According to r²SCAN+rVV10, the (100) surface of AuAsTe (space group C2/m) (17.7 Å film) (remark: doubtful: it includes the strain energy of another functional's geometry) has a surface formation energy of 0.41 J/m². According to MACE-MPA-0 (machine-learned potential), the (11-20) surface of KLuO2 (space group P63/mmc) (8.4 Å film) has a surface formation energy of 1.02 J/m². At the r²SCAN level, the (010) surface of La4Bi2AsN2 (space group C2/m) (4.2 Å film) shows a surface formation energy of 0.70 J/m². According to HSE12s, the (010) surface of RbHS (space group P21/m) (20.2 Å film) (remark: doubtful: it includes the strain energy of another functional's geometry) has a surface formation energy of 0.19 J/m². At the optPBE-vdW level, a (10-10)-oriented surface of ScZn2 (space group P63/mmc) (t_film = 9.0 Å) (remark: doubtful: it includes the strain energy of another functional's geometry) shows a surface formation energy of 1.26 J/m². According to r²SCAN, a (001)-oriented surface of Hf2Zn3 (space group Cmcm) (t_film = 8.4 Å) has a surface formation energy of 1.85 J/m². At the r²SCAN level, a (010)-oriented surface of BaAgBiTe3 (space group P21/m) (t_film = 4.5 Å) shows a surface formation energy of 0.34 J/m². At the GGA-PBEsol level, the (100) surface of Pd3Se2 (space group Cmcm) (7.1 Å film) shows a surface formation energy of 0.71 J/m². At the r²SCAN+rVV10 level, a (110)-oriented surface of TiMoN (space group I41md) (t_film = 4.4 Å) (remark: doubtful: it includes the strain energy of another functional's geometry) shows a surface formation energy of 3.15 J/m². At the GGA-PBEsol level, the (110) surface of Hf3Ru2Ir (space group P4/mmm) (9.2 Å film) shows a surface formation energy of 2.14 J/m². At the MACE-MPA-0 (machine-learned potential) level, a (100)-oriented surface of β-RbCrCl3 (t_film = 6.0 Å) (remark: not the ground state) shows a surface formation energy of 0.12 J/m². At the HSE level, a (110)-oriented surface of MnFePtNi3 (space group P4mm) (t_film = 3.7 Å) (remark: doubtful: it includes the strain energy of another functional's geometry) shows a surface formation energy of 1.65 J/m².